Computed values

| Formula | System | Theory | Remark | Result |
|---|---|---|---|---|
| electron-impact dissociative attachment of HfF₂Cl gas forming HfFCl and F⁻ | - | CCSD(T)//ωB97X-D3(BJ) | not checked against measurements; spin-contaminated | minimum energy thermochemically required for the reaction at 0 K 3.39 eV |
| zincblende Si₀.₅Ge₀.₅ | B interstitial defect (Bᵢ), an ordered alloy, charge +1, C3v symmetry, local vibrational mode: the 2nd highest of 3 found about its light atoms, mostly of atoms other than the defect's B, in a phonon gap | PBEsol at r²SCAN's lattice | its lab check passed, but had no case like this; the structure may be metastable in r2SCAN; further local modes may be missing | vibrational wavenumber in the harmonic approximation using a cell with 64 sites and a single k point 265 cm-1 |
| Hf₀.₅Zr₀.₅O₂ in the polar orthorhombic Pca2_1 structure with Al replacing 3.12% and Ga replacing 3.12% of the cations, charge-balanced by vacancies on 1.56% of the O sites | fully relaxed Hf₁₅Zr₁₅AlGaO₆₃ supercell, one special quasi-random structure | r²SCAN+rVV10 | not checked against measurements | mean electronic dielectric constant 4.81 |
| single Cs atom on free-standing graphene with a six-atom vacancy (one ring removed) whose 6 edge atoms are substituted by N | - | rev-vdW-DF2 on r²SCAN+rVV10 geometries | the same calculation in r2SCAN+rVV10 missed its lab check | binding energy at the most stable site, relative to the free atom (positive = bound) 4.25 eV; energy of the transition state for crossing the sheet, with the free atom as zero -3.66 eV; lowest-energy-site energy with respect to an adatom on the pristine monolayer -2.72 eV; energy difference between the penetration transition state and an adatom on the pristine sheet, positive if the transition state is higher -2.13 eV |